DFT results

r2SCAN predicts that Ti3Zn2Sn (space group P4/mmm) has a density of 6.572 g/cm³, a mean distance to the nearest neighbour of 2.772 Å, a lattice constant a of 2.922 Å, a lattice constant c of 11.63 Å and a mean distance from the Sn site to its 12 nearest neighbours of 2.987 Å.
vdW-DF3-opt1 gives ordered GaP0.4As0.4Sb0.2 (space group R3m) a computed band gap of 0.00 eV.